Calculated properties

Calculations on a neutral P vacancy defect (Vac_P) (site 3 of 4) in CrP4Si4 (P1) (36-atom simulation cell) with LDA yield a density of states within about 0.4 eV of the Fermi level of 0.248 states/eV per atom, a spin polarisation near the Fermi level of -66.00 %, a net spin moment of the cell of 9.012 μB and a largest spin moment on one atom of 2.741 μB. With r2SCAN, we obtain for Pt3AuZn2 (P4/mmm) a density of states within about 0.4 eV of the Fermi level of 0.313 states/eV per atom.